First-principles data

We ran r2SCAN-D4//ωB97X-D3(BJ) on gaseous HfHCl2⁻ (singlet, anion of: dichlorohydridohafnium) and found that its singlet–triplet electronic energy gap (E<sub>T</sub> − E<sub>S</sub>) is 0.16 eV.

We ran PBE0-D3(BJ)//ωB97X-D3(BJ) on gaseous Ru(CO)2(PF3) (name: dicarbonyl(trifluorophosphine)ruthenium) and found that its singlet–triplet electronic energy gap (E<sub>T</sub> − E<sub>S</sub>) is 0.25 eV.